Calculations on monoclinic Cd4 Mg1 Te6 Zn1 [#8] (biaxially strained by -0.5% in the (001) plane) with LDA yield a conduction-band effective mass of 0.07 m0.
Calculations on wurtzite MgTe [#186] (biaxially strained by +1.5% in the (10-10) plane) with GGA-PBEsol yield a conduction-band effective mass of 0.16 m0.
Calculations on TiGe3O8 [C2/m] with GGA-PBEsol yield a conduction-band effective mass of 1.21 m0.
Calculations on TiO2 [Fm-3m] (on the lattice of ZrO2) with r²SCAN yield a conduction-band effective mass of 1.08 m0. Experiment gives unstrained TiO2 (anatase, I41/amd) an electron mass of 1 m_e (approximate).
With GGA-PBEsol, we obtain for cubic CsSnBr<sub>3</sub> (biaxially strained by +0.8% in the (001) plane) a conduction-band effective mass of 0.08 m0.
Calculations on rhombohedral Mg1 O2 Zn1 [#166] (-1.2% uniaxial strain parallel to [0001]) with PBE+D3 yield a conduction-band effective mass of 0.27 m0.
With GGA-PBE, we obtain for trigonal Mg1 O3 Zn2 [#156] (biaxially strained by -1.5% in the (10-10) plane) a conduction-band effective mass of 0.23 m0.
Calculations on perovskite KTaO<sub>3</sub> (-3% uniaxial strain parallel to [111]) with r²SCAN (remark: doubtful: the result may have an error that comes from the set-up or the analysis) yield a conduction-band effective mass of 0.42 m0. Experimentally, unstrained KTaO3 (perovskite, Pm-3m) has an electron mass of 0.8 m_e (density-of-states, Seebeck coefficient).